- La3Pt8Sb in R3m: r²SCAN plasma frequency 2.38 eV, rms Fermi velocity 2.97 ×10⁵ m/s, resistivity times mean free path 28.1 ×10⁻¹⁶ Ω m², lowest plasma frequency 2.17 eV, highest plasma frequency 2.48 eV, resistivity times mean free path along best axis 25.4 ×10⁻¹⁶ Ω m²
- BaCaMgF6 in P-31c: r²SCAN bulk over shear modulus 2.62, longitudinal sound speed 5.02 km/s, transverse sound speed 2.53 km/s, mean sound speed 2.83 km/s, Debye temperature 330 K, minimum lattice thermal conductivity 0.86 W/(m K)
- orthorhombic lanthanum plutonium oxide (La3PuO7) in Cmcm, No. 63: r2SCAN+U other spins edge below the valence band top 0.35 eV, other spins edge above the conduction band bottom 0.43 eV
- monoclinic Ba4SbBr3 in P2/c, No. 13: r2SCAN+rVV10 electrons per atom (filled shells, Br 4p) 5.7, band centre from the Fermi level (filled shells, Br 4p) -6.24 eV
- triclinic RbCON4H in P-1, No. 2: r²SCAN nearest neighbours (N–H) 1.05 Å, nearest neighbours (C–O) 1.26 Å, nearest neighbours (N–N) 1.29 Å, nearest neighbours (Rb–O) 2.86 Å
- tetragonal intermetallic Ag2ZnIn in P4mm, No. 99: r²SCAN interband ε2 (3 eV) 11, interband ε2 (5 eV) 2.3
- Bi4Ti3O12 in C2/m: r²SCAN hole mass (along b) 1.0 m_e, hole mass (along a) 1.1 m_e
- Sr5PbSe6 in C2/m: r2SCAN+rVV10 shifted to the HSE06 gap refractive index at long wavelengths 2.35, electronic permittivity 5.51, refractive index at 589 nm 2.49, birefringence at long wavelengths 0.001, birefringence at 589 nm 0.002, Abbe number 13
- Pd7SnSe2 in I4/mmm, 119Sn Mössbauer spectrum: r²SCAN isomer shift against CaSnO3 or SnO2 (Sn) 1.51 mm/s, quadrupole splitting (Sn) 0.29 mm/s, field gradient Vzz (Sn) -3.55 ×10²¹ V/m², field gradient's asymmetry (Sn) 0.00
- hexagonal Hf3RhIrCuAl3 in P-6, No. 174: r²SCAN states at the Fermi level 0.24 per eV per atom
- SrCaAg2F6 in P21/c: r²SCAN bulk over shear modulus 3.66, longitudinal sound speed 4.19 km/s, transverse sound speed 1.87 km/s, mean sound speed 2.11 km/s, Debye temperature 250 K, minimum lattice thermal conductivity 0.70 W/(m K)
- MgPdAu2 in I-4m2: r²SCAN quadrupole coupling size (Pd) 70.0 MHz, highest NQR line (Pd) 21.0 MHz
- TlLaCr2O8 in P4/nnc: r2SCAN shifted to the HSE06 gap refractive index at 589 nm (across c) 2.28, refractive index at 589 nm (along c) 2.29
- monoclinic plutonium tantalum sulfide (PuTa4S8) in C2/m, No. 12: r²SCAN energy of formation -1.4 eV/atom
- C5H4CuN2O4 in P21/c: r2SCAN+rVV10 shifted to the HSE06 gap refractive index at 589 nm (nearly perpendicular to the ab plane) 1.56, refractive index at 589 nm (at 6° from a) 1.72, refractive index at 589 nm (along b) 1.83
- cubic Sc3SeS3 in I4132, No. 214: r²SCAN interband ε2 (0.5 eV) 8.2, interband ε2 (0.75 eV) 1.6, interband ε2 (1 eV) 0.67, interband ε2 (1.25 eV) 0.65, interband ε2 (1.5 eV) 0.86, interband ε2 (2 eV) 1.5